According to EV93, Cd3ZnSe3Te (space group Pm) has an electron band mass of 0.12 m0.